DFT results

- GaAlSb2 (space group R3m): HSE06+D3 static k value 12.5